DFT results

Task: estimate the DD-PBE0 on HSE06 geometries result for the Al_Ga-Li_Ga associate in GaN (charge 0, spin 1, about C1 symmetry, nucleus: Ga with 4 N at 1.92 to 1.94 Å, 1.94 Å from the atom with the most spin) (remark: the isotropic part lacks core polarization).
Answer: isotropic hf interaction constant a of ⁶⁹Ga -50.2 MHz and anisotropic part (A∥ − a_iso)/2 of the ⁶⁹Ga hyperfine interaction 0.85 MHz